Calculated properties

Compound, Space group, System, Functional, Remark, Result
LaV2CoIr, Cmcm, -, r²SCAN, -, electronic density of states near the Fermi level (within about 0.2 eV) 0.741 states/eV per atom
Ta7Ir, I4/mmm, -, r²SCAN, -, electronic density of states near the Fermi level (within about 0.2 eV) 0.677 states/eV per atom
In3Al2Sb3As2, R3m, at p = 1.5 GPa, LDA, -, electronic density of states near the Fermi level (within about 0.2 eV) 0.032 states/eV per atom
TaAg2Cu3, P4mm, at p = 8 GPa, HSEsol+SOC, -, electronic density of states near the Fermi level (within about 0.2 eV) 0.415 states/eV per atom
LaAuCo2, R3m, -, PBEsol+SOC, -, electronic density of states near the Fermi level (within about 0.2 eV) 0.693 states/eV per atom; largest atomic spin magnetic moment 1.518 Bohr magnetons; maximum absolute m_orb over all atomic sites 0.069 Bohr magnetons
Zr2Ta2Pt, I4/mmm, -, LDA, -, electronic density of states near the Fermi level (within about 0.2 eV) 0.896 states/eV per atom
MnRh2Al, Fm-3m, -, r2SCAN+SOC, -, electronic density of states near the Fermi level (within about 0.2 eV) 0.575 states/eV per atom; largest atomic spin magnetic moment 3.802 Bohr magnetons; maximum absolute m_orb over all atomic sites 0.015 Bohr magnetons
rock-salt ScS, -, -, optB86b-vdW, -, electronic density of states near the Fermi level (within about 0.2 eV) 0.530 states/eV per atom; average Fermi velocity 7.258 10⁵ m/s
VMoC2, R3m, -, HSE06, -, electronic density of states near the Fermi level (within about 0.2 eV) 0.372 states/eV per atom; average Fermi velocity 4.677 10⁵ m/s; polycrystalline shear modulus in the Voigt-Reuss-Hill approximation 230.4 GPa; Young's modulus (Voigt–Reuss–Hill average) 570.6 GPa; elastic stiffness constant C11 656.8 GPa; elastic stiffness constant C12 169.6 GPa
HfAu2, I4/mmm, -, LDA, -, electronic density of states near the Fermi level (within about 0.2 eV) 0.469 states/eV per atom; average Fermi velocity 3.011 10⁵ m/s; polycrystalline shear modulus in the Voigt-Reuss-Hill approximation 41.92 GPa; Young's modulus (Voigt–Reuss–Hill average) 117.3 GPa; elastic stiffness constant C11 206.7 GPa; elastic stiffness constant C12 201.4 GPa
WPd3In2, P4/mmm, -, r²SCAN, -, electronic density of states near the Fermi level (within about 0.2 eV) 0.515 states/eV per atom
L12 CrPd3, -, under +6.75% shear between [110] and [001], r²SCAN, not the ground state, electronic density of states near the Fermi level (within about 0.2 eV) 1.307 states/eV per atom; average Fermi velocity 2.757 10⁵ m/s; DOS spin polarization near EF 48.96 %; largest atomic spin magnetic moment 3.428 Bohr magnetons; strain energy per atom 17.70 meV atom⁻¹; shear stress τ 5.770 GPa
TaZn, P4/mmm, -, HSE06, -, electronic density of states near the Fermi level (within about 0.2 eV) 0.324 states/eV per atom; average Fermi velocity 8.205 10⁵ m/s; polycrystalline shear modulus in the Voigt-Reuss-Hill approximation 81.51 GPa; Young's modulus (Voigt–Reuss–Hill average) 209.3 GPa; elastic stiffness constant C11 322.3 GPa; elastic stiffness constant C12 72.01 GPa
CaScCu2Ge2, P-3m1, -, r2SCAN-L, -, electronic density of states near the Fermi level (within about 0.2 eV) 0.423 states/eV per atom
Zr2TiCu, P4/mmm, "biaxially strained by +3% in the (100) plane, cell otherwise fixed", PBEsol, -, "electronic density of states near the Fermi level (within about 0.2 eV) 0.844 states/eV per atom; average Fermi velocity 2.764 10⁵ m/s; strain energy per atom 25.93 meV atom⁻¹; average in-plane normal stress (+ tensile, − compressive) 7.146 GPa"
AlB, R3m, -, PBEsol, -, electronic density of states near the Fermi level (within about 0.2 eV) 0.197 states/eV per atom; average Fermi velocity 11.44 10⁵ m/s; Drude plasma energy ħω_p averaged over directions 8.283 eV; ab-plane unscreened plasma frequency 7.854 eV; c-axis Drude plasma frequency 9.080 eV; directionally averaged resistivity–mean free path product 9.071 10⁻¹⁶ Ω m²
Lu2ScInO, P4/mmm, using the Y2ScInO cell parameters, OFR2, -, electronic density of states near the Fermi level (within about 0.2 eV) 0.781 states/eV per atom
AgPdO2, Pmmm, using the AgCuO2 cell parameters, OFR2, -, electronic density of states near the Fermi level (within about 0.2 eV) 0.401 states/eV per atom; average Fermi velocity 3.299 10⁵ m/s
SnGe4, Imma, "biaxially strained by +2.4% in the (100) plane, cell otherwise fixed", r²SCAN, -, "electronic density of states near the Fermi level (within about 0.2 eV) 0.054 states/eV per atom; strain energy per atom 12.98 meV atom⁻¹; average in-plane normal stress (+ tensile, − compressive) 3.260 GPa"
Y2ScNiCu2Al3, Amm2, -, r2SCAN+rVV10, -, electronic density of states near the Fermi level (within about 0.2 eV) 0.720 states/eV per atom
W2MoGeC4, P3m1, -, r²SCAN, -, electronic density of states near the Fermi level (within about 0.2 eV) 0.490 states/eV per atom
IrAgIn2, Pmmm, using the IrRhIn2 cell parameters, HSE06, -, electronic density of states near the Fermi level (within about 0.2 eV) 0.261 states/eV per atom; average Fermi velocity 8.679 10⁵ m/s
SrHf2Pt2, I4/mmm, -, LDA, -, electronic density of states near the Fermi level (within about 0.2 eV) 0.549 states/eV per atom
ScHfAl4, F-43m, -, PBEsol, -, electronic density of states near the Fermi level (within about 0.2 eV) 0.345 states/eV per atom; polycrystalline shear modulus in the Voigt-Reuss-Hill approximation 90.58 GPa; Young's modulus (Voigt–Reuss–Hill average) 212.6 GPa; elastic stiffness constant C11 240.8 GPa; elastic stiffness constant C12 42.49 GPa; elastic stiffness constant C44 85.27 GPa